DFT results

Task: estimate the r2SCAN result for the (21-1) surface of Zn3Al2Te6 [C2].
Answer: surface energy σ 0.4 J/m2

Q: What does r2SCAN give for Bi₃Pd₂Sr₃ [Cmcm]?
A: The bulk modulus B0 is 50 GPa.

Q: What does r2SCAN+rVV10 give for Zr₂Se [Pnnm]?
A: The density ρ is 7.21 g/cm3, the decomposition energy (negative if stable) is -16 meV/atom, the cohesion energy is 5.98 eV per atom and the DOS at the Fermi level is 0.59 per eV per atom.

Q: What does r2SCAN+U give for CoCu₇Lu₂₄O₄₈ [P1̄]?
A: The density ρ is 9.30 g/cm3 and the decomposition energy (negative if stable) is 38 meV/atom.